Simulation summary

Compound & Symmetry & System & Theory & Remark & Result \\
\hline
BaCuBiS3 & P21/m, #11 & uniaxially strained by +1.5% along [010], zero transverse strain & PBEsol & - & calculated band gap 0.84 eV \\
CdSiAs2 & Amm2, #38 & - & SG4 & - & density of electronic states g(E) within roughly 0.4 eV on either side of the Fermi level 0.268 states/eV per atom \\
C4H12F4O2S2Sn2 & P-1 & - & HSE06+D3(BJ) & - & calculated band gap 5.10 eV \\
IrSbTe & P213, #198 & biaxial ε∥ = +1%, (111) plane & r2SCAN & - & reciprocal of the direction-averaged inverse hole effective mass 0.286 m_0; ΔE vs. the undeformed cell 3.522 meV per atom; average of the two in-plane principal stresses (tension taken as positive) 2.497 GPa \\
Pb4CdTe5 & C2/m, #12 & at 3 gigapascals & PET-OMat-S (machine-learned potential) & - & volume 31.9 Å3/atom \\
SnZrO3 & Amm2, #38 & biaxial ε∥ = +1%, (010) plane & HSE06 & - & me* 0.37 m_0 \\
HgScAu & P63/mmc, #194 & - & WC & - & density of electronic states g(E) within roughly 0.4 eV on either side of the Fermi level 0.560 states/eV per atom \\
Ti3SbO2 & P-3m1, #164 & at 6 gigapascals & HSE06 & - & density of electronic states g(E) within roughly 0.2 eV on either side of the Fermi level 0.525 states/eV per atom \\
BaCrF6 & R-3m, #166 & AFM, alternating (10-11) planes & r2SCAN & - & magnetization M 0.00 μB/atom \\
Lu2InSi2 & Immm, #71 & - & LDA & - & density of electronic states g(E) within roughly 0.2 eV on either side of the Fermi level 0.444 states/eV per atom \\
Cd2Be4Se3S3 & P1 & - & PBEsol & - & calculated band gap 2.52 eV \\
BaLa5O8 & I-4, #82 & - & SevenNet-0 (machine-learned potential) & - & formation energy per atom -3.18 eV per atom \\
XeF2 & I4/mmm, #139 & uniaxial strain ε = -0.75% along [001] & rVV10 & - & volume 20.5 Å3/atom \\
Ta2VFe3 & R-3m & +4.5% biaxial strain in the (0001) plane & r2SCAN & doubtful & volume 14.6 Å3/atom \\
Au4Ag4Cd & I4/mmm, #139 & - & HSE06 & - & volume 17.8 Å3/atom \\
SrPdAs2O6 & R3m, #160 & - & PBEsol & - & formation energy per atom -1.26 eV per atom \\